Simulation summary

When Al3P2As in P3m1 (+2.25% biaxial strain in the (10-10) plane) is calculated with GW (G₀W₀@LDA), the theoretical band gap is 1.57 eV.